r²SCAN on PBEsol geometries predicts that randomly distributed substitutional Sn on Al sites in CuAl₂ (copper dialuminide) [No. 140] (11.9 defects per 100 lattice sites, i.e. 18% of the Al sublattice) has a N(EF) of 0.26 states/(eV atom).